Calculations on I4/mcm Ir3Si(001) on Cmce Ta3I7(001) with r2SCAN+rVV10 yield a shortest distance across of 2.62 Å and an interface dipole of 0.580 eV.
With r2SCAN+rVV10, we obtain for cubic TmAu(100) grown on hexagonal CdS(10-10), lattice match 4 a shortest distance across of 2.69 Å and an interface dipole of -0.627 eV.
With r2SCAN+rVV10, we obtain for rhombohedral Sb(0001) grown on layered LiNbO2(0001) a shortest distance across of 2.72 Å and an interface dipole of 2.86 eV.
Calculations on tetragonal Hf3Ge(100) grown on cubic C(100) with r2SCAN+rVV10 yield a shortest distance across of 2.10 Å.
Calculations on cubic HfN(100) grown on trigonal Ag2BaS2(0001) with r2SCAN+rVV10 yield a shortest distance across of 2.56 Å and an interface dipole of -1.04 eV.
Calculations on face-centered cubic Al(110) grown on cubic CsHgF3(110) with r2SCAN+rVV10 yield a shortest distance across of 1.69 Å and an interface dipole of -1.14 eV.
With r2SCAN+rVV10, we obtain for face-centered cubic Al(100) grown on tetragonal BaMoO4(001) a shortest distance across of 1.87 Å and an interface dipole of 1.19 eV.
With r2SCAN+rVV10, we obtain for R-3c NdAlO3(01-12) on Fd-3m Si(100), fit 3 a shortest distance across of 1.66 Å.
With r2SCAN+rVV10, we obtain for fcc Cu(110) grown on orthorhombic Rb2PtS2(011), lattice match 2 a shortest distance across of 2.28 Å and an interface dipole of 3.11 eV.
Calculations on body-centered cubic Nb(111) grown on rhombohedral MnTiO3(0001) with r2SCAN+rVV10 yield a shortest distance across of 2.15 Å and an interface dipole of 0.872 eV.
With r2SCAN+rVV10, we obtain for tetragonal NbPd3(001) grown on tetragonal Cu2CdGeSe4(001) a shortest distance across of 2.55 Å and an interface dipole of -0.224 eV.
Calculations on cubic CoAl(100) grown on cubic Cu3NbSe4(100), lattice match 2 with r2SCAN+rVV10 yield a shortest distance across of 2.34 Å and an interface dipole of -0.448 eV.
With r2SCAN+rVV10, we obtain for tetragonal Pt2Si(112) grown on hexagonal WS2(0001) a shortest distance across of 2.52 Å and an interface dipole of 0.655 eV.
With r2SCAN+rVV10, we obtain for cubic LaCd(100) grown on monoclinic HfO2(10-1) a shortest distance across of 2.39 Å and an interface dipole of -0.0242 eV.
Calculations on trigonal PtSe2(0001) grown on trigonal La2O2Se(01-11) with r2SCAN+rVV10 yield a shortest distance across of 3.02 Å and an interface dipole of 0.561 eV.
With r2SCAN+rVV10, we obtain for ζ-Fe2N-type V2C(010) grown on tetragonal InGaSb2(100) [zincblende (110)] a shortest distance across of 2.02 Å and an interface dipole of -0.598 eV.
Calculations on face-centered cubic Au(111) grown on hexagonal InGaO3(0001) with r2SCAN+rVV10 yield a shortest distance across of 2.29 Å and an interface dipole of 0.575 eV.
With r2SCAN+rVV10, we obtain for rhombohedral LaAlO3(01-12) grown on kesterite-type Cu2ZnSnS4(001), lattice match 3 a shortest distance across of 1.90 Å.
With r2SCAN+rVV10, we obtain for hexagonal Ti(10-11) grown on rhombohedral CdCN2(01-12) a shortest distance across of 2.19 Å and an interface dipole of 0.834 eV.
With r2SCAN+rVV10, we obtain for hexagonal Ti2AlC(0001) grown on cubic ScAuSn(110) a shortest distance across of 2.71 Å and an interface dipole of 0.559 eV.
With r2SCAN+rVV10, we obtain for P4/mmm Ba2Nb5O9(001) on F-43m AlSb(110) a shortest distance across of 3.43 Å and an interface dipole of -2.33 eV.
With r2SCAN+rVV10, we obtain for hexagonal Ru(10-10) grown on rhombohedral NaNO3(10-14) a shortest distance across of 2.18 Å and an interface dipole of 1.18 eV.
Calculations on orthorhombic PtSi(011) grown on tetragonal BaAl2Te4(100) with r2SCAN+rVV10 yield a shortest distance across of 2.58 Å and an interface dipole of 0.718 eV.
Calculations on Fm-3m TiC(100) on P-4m2 InGaAs2(100) [zincblende (110)] with r2SCAN+rVV10 yield a shortest distance across of 2.00 Å and an interface dipole of 0.389 eV.
Calculations on orthorhombic SrCO3(001) grown on tetragonal Ba2TiSi2O8(110), lattice match 2 with r2SCAN+rVV10 yield a shortest distance across of 2.02 Å.
With r2SCAN+rVV10, we obtain for body-centered cubic Nb(100) grown on t-ZrO2(001) a shortest distance across of 2.02 Å and an interface dipole of -0.610 eV.
With r2SCAN+rVV10, we obtain for P6/mmm YSi2(10-10) on F-43m GaAs(110), fit 4 a shortest distance across of 2.34 Å and an interface dipole of 0.380 eV.
With r2SCAN+rVV10, we obtain for F-43m CdSe(110) on Fd-3m C(110) a shortest distance across of 2.01 Å.
With r2SCAN+rVV10, we obtain for cubic ZrN(100) grown on high-temperature BaGeO3(001) a shortest distance across of 2.21 Å and an interface dipole of 1.02 eV.
Calculations on body-centered cubic V(100) grown on cubic ZnAl2O4(100), lattice match 2 with r2SCAN+rVV10 yield a shortest distance across of 1.89 Å and an interface dipole of 0.000104 eV.
With r2SCAN+rVV10, we obtain for Fm-3m Co2MnGe(110) on F-43m AlP(110) a shortest distance across of 2.22 Å and an interface dipole of 0.364 eV.
Calculations on orthorhombic Ru4Si3(001) grown on orthorhombic Pd7Se4(110) with r2SCAN+rVV10 yield a shortest distance across of 2.30 Å.